DFT results

compound & system & method & remark & electronic energy of the first transition state (Si-O bond formation) relative to the separated reactants [kJ/mol] \\
\hline
H3PO4-mediated Si–N bond cleavage in the Si(NHSiH3)2(NH2)-NH2 cluster model of SiN_x in water & 3 further explicit waters, etchant at 1 mol/L, associative path & ωB97M-V/SMD//B3LYP-D4 & this method missed its lab check; no saddle was found, so a constrained structure stands in for it & -69.5 \\